Simulation summary

r2SCAN meta-GGA gives Pd3S4(111) surface (space group #227) a surface energy per unit area of 0.70 J/m^2.
r2SCAN meta-GGA predicts that the (101) surface of CsSrP (space group Pnma) has an ionization potential of 1.88 eV.
r2SCANh predicts that LaBi15O24 (space group P1) has a formation enthalpy of -1.38 eV per atom.
the study of adsorption in HSE06 (starting from r2SCAN's structures) predicts that CaHfSb2(10-14) surface (space group #166) has a H adsorption energy (HSE06) of 0.53 eV, a S adsorption energy (HSE06) of -0.70 eV and a HSE06 adsorption energy difference ΔE_H* − ΔE_S* of 1.23 eV.
r2SCAN+rVV10 predicts that realgar (As4S4) (space group P21/c) has an elastic shear modulus of 9 GPa and an elastic modulus of 22 GPa.
r2SCAN+rVV10 gives Ca2LaGeN (space group #123) a net spin moment of 0.00 Bohr magnetons per atom.
r2SCAN+rVV10 predicts that Ba2In (space group #62) has an elastic shear modulus of 7 GPa and an elastic modulus of 18 GPa.
the RPA on a reaction (on r2SCAN's orbitals, with some energies from r2SCAN) predicts that W2Si (space group #70) (reaction: uptake_O2) (remark: from its rivals) has a RPA energy released on O2 uptake of 8.83 eV per molecule.
r2SCAN meta-GGA predicts that Sc2Ti (space group #139) (spin-restricted) has a formation enthalpy of 0.14 eV per atom.
HSE06 hybrid DFT predicts that BaPt2P3 (space group #14) has a calculated min. direct gap of 0.87 eV and a calculated SOC-corrected band gap of 0.46 eV.
r2SCAN meta-GGA gives RaNb2O6(11-1) surface (space group #14) a surface energy per unit area of 0.82 J/m^2.
r2SCAN meta-GGA predicts that Sr2V3O9 (space group #9) has a bulk elastic modulus of 90 GPa.